Task: estimate the r²SCAN result for BaCa2Al9 (R-3m).
Answer: ΔH_f -0.26 eV per atom

Q: What does r²SCAN give for tetragonal Ba5InPt2 (I4/mcm)?
A: The Drude plasma frequency is 1.86 eV, the r.m.s. Fermi speed is 2.59 ×10⁵ m/s, the product of resistivity and mean free path is 40.5 ×10⁻¹⁶ Ω m², the lowest plasma frequency ω_p is 1.48 eV, the ħω_p (max) is 2.02 eV and the resistivity scaling figure of merit ρλ for the best axis is 34.3 ×10⁻¹⁶ Ω m².

Task: estimate the r²SCAN result for orthorhombic TaTi3 (Cmcm).
Answer: real part of the dielectric function at 633 nm 2.4 and imaginary part of the relative permittivity at 633 nm 27

Task: estimate the r²SCAN+U result for orthorhombic B3CaCrO7 (Cmme).
Answer: electron effective mass m_e* along the c direction 1.1 m0 and electron effective mass along [100] 1.7 m0

Q: What does r²SCAN give for tetragonal Co3Fe (P4/nmm)?
A: The ρ × λ (worst axis) is 10.6 ×10⁻¹⁶ Ω m² and the degree of transport spin polarisation is 67 %.

Task: estimate the r²SCAN result for orthorhombic NiY2Zn3 (Pmm2).
Answer: ΔH_f -0.41 eV per atom

Q: What does r²SCAN give for hexagonal AgSiSm (P-62m)?
A: The Drude plasma frequency is 1.32 eV, the r.m.s. Fermi speed is 3.33 ×10⁵ m/s, the product of resistivity and mean free path is 103 ×10⁻¹⁶ Ω m², the lowest plasma frequency ω_p is 0.99 eV, the ħω_p (max) is 1.81 eV and the resistivity scaling figure of merit ρλ for the best axis is 64.1 ×10⁻¹⁶ Ω m².

Task: estimate the r²SCAN result for monoclinic Ag3Al2Ga3 (C2/m).
Answer: Drude plasma frequency 6.47 eV, r.m.s. Fermi speed 10.3 ×10⁵ m/s, product of resistivity and mean free path 12.6 ×10⁻¹⁶ Ω m², lowest plasma frequency ω_p 5.42 eV, ħω_p (max) 7.06 eV and resistivity scaling figure of merit ρλ for the best axis 10.6 ×10⁻¹⁶ Ω m²